First-principles data

Task: estimate the HSE06 result for SrGeSn2O6 (space group Imm2).
Answer: formation energy from the elements -1.79 eV/atom